Computed values

monoclinic TaVO4 in No. 12, (001) surface plane, terminated by 2 O, with VO beneath by r2SCAN+U → mean of the two principal surface stresses (tension positive) 4.0 N/m
tetragonal Mg5AgIn4 in No. 123, (001) surface plane, terminated by half a layer of Mg, with In, Mg, In, Mg and Ag beneath by r2SCAN meta-GGA → mean of the two principal surface stresses (tension positive) -0.7 N/m
PtCuIn4 in P4/mmm, (100) surface, ending in half a plane of CuIn2 over PtIn2 by r2SCAN meta-GGA → mean of the two principal surface stresses (tension positive) 0.9 N/m
Zr3PdPt2In2Ga in Amm2, (010) surface, ending in half a plane of ZrPdGa over In by r2SCAN meta-GGA → mean of the two principal surface stresses (tension positive) 1.5 N/m
tetragonal In2GeSe in No. 122, (001) surface plane, terminated by half a layer of In, with GeSe beneath by r2SCAN+rVV10 → mean of the two principal surface stresses (tension positive) 0.4 N/m
tetragonal BaAg2Ge2 in No. 139, (001) surface plane, terminated by half a layer of Ag, with Ge beneath by r2SCAN meta-GGA → mean of the two principal surface stresses (tension positive) -0.8 N/m
monoclinic La5Ru2 in No. 15, (110) surface plane, La-terminated, with Ru beneath by r2SCAN meta-GGA → mean of the two principal surface stresses (tension positive) 0.3 N/m
monoclinic KAu(SO4)2 in No. 15, (110) surface plane, K-terminated, with 2 O beneath by r2SCAN meta-GGA → mean of the two principal surface stresses (tension positive) 0.1 N/m